Crystal; Case; Theory; Remark; Segregation energy from its most stable site in bulk Cu (negative if bound) (mean per solute atom) [eV]
O solutes at the asymmetric Σ75 52.2° (3 -4 0)/(2 -11 10) interface in fcc Cu; lowest arrangement found, 2.09 solute atoms per nm²; RPBE; "not checked against measurements; the solute changed the boundary's structure"; -1.09